First-principles data

At the HSE06 ΔSCF on r2SCAN+rVV10 geometries level, an N atom (in C2H10N3Si; bonded to 2 C and Si) of the adsorbed product of the step N-SiH(NMe2)2* + N2H4 → N-SiH(NMe2)(NHNH2)* + HNMe2 (earlier: SiH(NMe2)3 binds at N-H and loses NMe2 as HNMe2) on β-Si3N4 (0001) facet functionalized with NH2 at 6.0/nm² and NH at 6.0/nm² (coverage 0.67 per nm²) (remark: its lab check passed, but had no case like this; the product may have lower forms) shows a binding energy Eb of the nitrogen 1s level with respect to the vacuum level of the surface without adsorbates (calibrated to one measured line) of 402.78 eV and a ΔBE(N 1s) vs. the substrate peak of 2.34 eV.
According to PBEsol on r2SCAN geometries, interstitial Be in MoC (space group P-6m2) (remark: not checked against measurements) has an E_sol(Be) vs. bulk Be of 0.40 eV.
According to HISS, Mn incorporated on the Al sublattice (MnAl) in rhombohedral LAO (net spin 4 μB at charge 0 and 5 μB at charge -1) (remark: such barriers missed their lab check, and real ones can be far lower) has a ΔEb for electron capture, q = 0 (classical, from potential energy curves along the configuration coordinate) of 0.05 eV, an activation barrier for capture of an electron at charge 0, Marcus model of 0.07 eV and a Marcus hole-capture barrier, q = -1 of 0.88 eV.
At the HSE06-D3(BJ)//r2SCAN+rVV10 level, the reaction Ti(NMe2)4 → Ti(NMe2)3* + NMe2* (dissociative adsorption) on bare GaAs(110) (1.35 nm² cell) (remark: not checked against measurements) shows an adsorption energy before reaction (negative if bound) of -1.76 eV and a reaction energy with the separated reactants as the zero of energy, to the product of -1.66 eV.